First-principles data

Q: What does r2SCAN give for Ta2CrB2 [P4/mbm]?
A: The resistivity at 300 K of a square wire 8 nm wide in r2SCAN is 45.3 μΩ cm.